First-principles data

- gas-phase ion-pair formation e⁻ + EtSH → CH3CHSH⁺ + H⁻ + e⁻, parent molecule: ethanethiol: ωB97M-V//ωB97X-D3(BJ) (remark: not checked against measurements) thermodynamic threshold (T = 0 K) 10.04 eV
- H-covered GaN(000-1), neutral Si atom on Ga's site, H on three top atoms in four, 1.05 nm² cell: r2SCAN+rVV10 (remark: its electronic state is in doubt; the polar slab has an unscreened field) Bader charge of the Si atom (in the second atomic layer) 3.15 e
- the gas-phase dissociative electron attachment e⁻ + SiMe2(SiH3) → SiMe(SiH3)⁻ + CH3: B2GP-PLYP-D3(BJ)//ωB97X-D3(BJ) (remark: not checked against measurements) thermodynamic threshold (T = 0 K) 1.60 eV
- melt-quenched TiN film of about 5 Å thickness between two fcc Cu(111) crystals, lowest-energy of 3 small samples, listed bottom to top, close-packed rows parallel, both leads aligned: r2SCAN + Landauer transport (remark: this method missed its lab check on sharp joins of pure metals; a learned potential made the glass; the film has reacted with the leads) AR 2.39 fΩ m², mean reflection coefficient for electrons 72.7 %, area-normalized Landauer conductance 0.3045 ×10¹⁵ S/m²